Hf$_{6}$Ge$_{11}$ (space group P1), (11$\bar{1}$) surface plane; r2SCAN meta-GGA; surface energy 1.41 J/m2
Al$_{2}$Ga$_{4}$AuAg$_{2}$Li$_{3}$O$_{12}$ (space group C2/m), (201) surface plane; r2SCAN meta-GGA; surface energy 1.08 J/m2